Computed values

loss of one H atom from adsorbed CH₂C(CH)O to the Ru(0001) surface, leaving CH₂C(C)O* and H* by harmonic transition-state theory on r²SCAN+rVV10//rev-vdW-DF2 (remark: the same calculation in rev-vdW-DF2 missed its lab check on barriers) -> 200 °C forward rate constant, log10(k/s⁻¹) 10.3, 300 °C forward rate constant, log10(k/s⁻¹) 10.8, 400 °C forward rate constant, log10(k/s⁻¹) 11.2, log10(k_rev/s⁻¹) at 300 °C, per site at unit coverages 7.2
the reaction PF2* → PF* + F* on Mo(110) by harmonic transition-state theory on rev-vdW-DF2 (remark: this method missed its lab check on barriers) -> 200 °C forward rate constant, log10(k/s⁻¹) 12.3, 300 °C forward rate constant, log10(k/s⁻¹) 12.4, 400 °C forward rate constant, log10(k/s⁻¹) 12.4, log10(k_rev/s⁻¹) at 300 °C, per site at unit coverages 1.1